Simulation summary

The (010) surface of Ba2CN2Br2 (C2/m) (6.9 Å film) was studied in HSEsol, where its valence band maximum below the vacuum level equals 5.26 eV.
Na₂TlPS₄(100) (I4̄2m, #121) (14.1-Å-thick slab) was studied in HSE06, where its valence band maximum below the vacuum level equals 6.30 eV.
Within MS0, MgHg₂Zn₂Te₅(112̄0) (R3m, #160) (4.5-Å-thick slab) is found to have a valence band maximum below the vacuum level of 5.45 eV.
A freestanding sheet of InGaSe₂ (Pmma, #51) (layer count 1) was studied in r2SCAN+D3(BJ), where its valence band maximum below the vacuum level equals 6.04 eV.
A freestanding sheet of HfSSe (C2/m, #12) (3L) was studied in r2SCAN, where its valence band maximum below the vacuum level equals 6.12 eV.
Within BEEF-vdW, the (11-20) surface of GaAl2N2P (P3m1) (10.0 Å film) is found to have a valence band maximum below the vacuum level of 4.80 eV.
monoclinic AlNbO₄(001) (C2/m, #12) (6.2-Å-thick slab) was studied in HSE06@PBE, where its valence band maximum below the vacuum level equals 8.09 eV.
Ag₂HgSiS₃Te(010) (Cm, #8) (4.0-Å-thick slab) was studied in vdW-DF3-opt1, where its valence band maximum below the vacuum level equals 5.57 eV.
Within HISS, PtTe(101) (P4₂/mmc, #131) (10.2-Å-thick slab) is found to have a valence band maximum below the vacuum level of 5.56 eV.
Mg₂SeTe(112̄0) (R3m, #160) (19.7-Å-thick slab) was studied in revTPSS, where its valence band maximum below the vacuum level equals 5.76 eV.
Within vdW-DF-cx, Ga₂GeSe(110) (I4̄2d, #122) (6.1-Å-thick slab) is found to have a valence band maximum below the vacuum level of 4.74 eV.
Within PBEsol+D3(BJ), RbHS(010) (P2₁/m, #11) (20.2-Å-thick slab) is found to have a valence band maximum below the vacuum level of 4.47 eV.
Within r2SCAN, an Al_Mn center in a sheet of CaMnCl₄ (1 in every 6 substituted) is found to have a valence band maximum below the vacuum level of 3.44 eV.
A (110)-oriented slab of AgBr (thickness ≈ 14 Å) was studied in HSEsol, where its valence band maximum below the vacuum level equals 6.27 eV.
A Te_Se center in a sheet of Th₂S₂SeH₂ (1 in every 4 substituted) was studied in HSE06, where its valence band maximum below the vacuum level equals 7.76 eV.
A freestanding sheet of ZrTiSe₄ was studied in r2SCAN, where its valence band maximum below the vacuum level equals 5.68 eV.